First-principles data

1. La3FeO6 (space group #36): r2SCAN+U electrons per atom (filled shells, O 2p) 4.8, band centre from the valence band top (filled shells, O 2p) -1.75 eV